Simulation summary

SnCdHgZnS4 (Pm) by DFT-PBEsol => mean nearest-neighbor separation 2.416 angstrom, lattice constant b 3.959 angstrom, average distance from the Sn site to its 4 nearest neighbors 2.835 angstrom
LaScO3 (P2_1/m, monoclinic) by DFT (LDA) (remark: without LO-TO splitting) => highest phonon wavenumber at q = 0 (without LO–TO splitting) 617 cm-1
SrPtF (R-3m, rhombohedral) by PET-MAD-S 1.6 (machine-learned potential) => average volume per atom 20.9 Å³ per atom
ordered SrRu2SiAs0.5P0.5 (Amm2, orthorhombic) by MS1 => E_f -0.67 eV per atom